First-principles data

tetragonal BaGa2Ge2 (100) in No. 139 (8.9 Å film) was studied in hybrid DFT (HSE06), where its near-Fermi-level density of states (DOS, window half-width ≈ 0.2 eV) equals 0.301 states/eV per atom.
tetragonal CaRh2GaGe in No. 107 was studied in DFT (r2SCAN), where its near-Fermi-level density of states (DOS, window half-width ≈ 0.2 eV) equals 0.399 states/eV per atom.
tetragonal Co8Sn in No. 139 was studied in DFT (r2SCAN), where its near-Fermi-level density of states (DOS, window half-width ≈ 0.2 eV) equals 0.632 states/eV per atom, its spin polarization ratio near the Fermi energy equals -54.63 % and its largest local magnetic moment (spin contribution) equals 1.877 Bohr magnetons.
hexagonal TaWGe in No. 189 was studied in v2-sregTM, where its near-Fermi-level density of states (DOS, window half-width ≈ 0.2 eV) equals 0.328 states/eV per atom.
Within TM, trigonal InSnBi (11-20) in No. 156 (8.5 Å film) (remark: doubtful) is found to have a near-Fermi-level density of states (DOS, window half-width ≈ 0.2 eV) of 0.517 states/eV per atom.
Within DFT (r2SCAN), cubic Cu2P in No. 225 is found to have a near-Fermi-level density of states (DOS, window half-width ≈ 0.2 eV) of 0.384 states/eV per atom and a Fermi velocity averaged over the Fermi surface of 7.916 10⁵ m/s.
A two-dimensional crystal of hexagonal Ni2PTe2 in No. 194 (1 layer) was studied in DFT (LDA), where its near-Fermi-level density of states (DOS, window half-width ≈ 0.2 eV) equals 0.535 states/eV per atom.
Within DFT-PBEsol, rhombohedral Hf2ZrTiN4 (11-20) in No. 166 (4.7 Å film) is found to have a near-Fermi-level density of states (DOS, window half-width ≈ 0.2 eV) of 0.593 states/eV per atom.
Within DFT (r2SCAN), tetragonal Ti3Cu2 (110) in No. 139 (8.7 Å film) is found to have a near-Fermi-level density of states (DOS, window half-width ≈ 0.2 eV) of 0.933 states/eV per atom.
cubic Mg2NiAg (110) in No. 225 (6.7 Å film) was studied in DFT (r2SCAN), where its near-Fermi-level density of states (DOS, window half-width ≈ 0.2 eV) equals 0.490 states/eV per atom.
Within DFT-PBEsol, monoclinic Ti2Mo3Si4 (100) in No. 14 (12.3 Å film) is found to have a near-Fermi-level density of states (DOS, window half-width ≈ 0.2 eV) of 0.735 states/eV per atom.
Within hybrid DFT (HSE06), La2WMoC3 in Cm is found to have a near-Fermi-level density of states (DOS, window half-width ≈ 0.2 eV) of 0.262 states/eV per atom.
monoclinic Y3Cu4Si2 in No. 12 was studied in DFT (r2SCAN), where its near-Fermi-level density of states (DOS, window half-width ≈ 0.2 eV) equals 0.382 states/eV per atom.
Within DFT-PBEsol, orthorhombic UWC2 (100) in No. 62 (11.2 Å film) is found to have a near-Fermi-level density of states (DOS, window half-width ≈ 0.2 eV) of 1.171 states/eV per atom.
Within SCAN+rVV10, the (101) surface of CaLa2O2 in I4/mmm (12.0 Å film) is found to have a near-Fermi-level density of states (DOS, window half-width ≈ 0.2 eV) of 0.809 states/eV per atom.
hexagonal HfPdAs (10-10) in No. 189 (17.2 Å film) was studied in r2SCAN+SOC, where its near-Fermi-level density of states (DOS, window half-width ≈ 0.2 eV) equals 0.592 states/eV per atom.
Within HSEsol, orthorhombic Ti2Al (001) in No. 62 (12.6 Å film) is found to have a near-Fermi-level density of states (DOS, window half-width ≈ 0.2 eV) of 0.552 states/eV per atom.
The (100) surface of TaNb2Mo5 in I4/mmm (6.7 Å film) was studied in r2SCAN+SOC, where its near-Fermi-level density of states (DOS, window half-width ≈ 0.2 eV) equals 1.047 states/eV per atom.
Within SG4, orthorhombic La2Au (001) in No. 62 (9.4 Å film) is found to have a near-Fermi-level density of states (DOS, window half-width ≈ 0.2 eV) of 1.321 states/eV per atom.
monoclinic Ti2VN3 (010) in No. 11 (5.9 Å film) was studied in DFT (r2SCAN), where its near-Fermi-level density of states (DOS, window half-width ≈ 0.2 eV) equals 0.579 states/eV per atom.
Within DFT (r2SCAN), the (111) surface of Ni2Si in Fm-3m (15.2 Å film) is found to have a near-Fermi-level density of states (DOS, window half-width ≈ 0.2 eV) of 0.594 states/eV per atom.
Within hybrid DFT (HSE06), orthorhombic V3Ru (001) in No. 63 (6.3 Å film) is found to have a near-Fermi-level density of states (DOS, window half-width ≈ 0.2 eV) of 0.842 states/eV per atom.
Within optB88-vdW, orthorhombic Sc2ZnN (001) in No. 63 (6.6 Å film) is found to have a near-Fermi-level density of states (DOS, window half-width ≈ 0.2 eV) of 0.888 states/eV per atom.
trigonal GePbC (11-20) in No. 164 (3.9 Å film) was studied in DFT (LDA) (remark: doubtful), where its near-Fermi-level density of states (DOS, window half-width ≈ 0.2 eV) equals 0.219 states/eV per atom.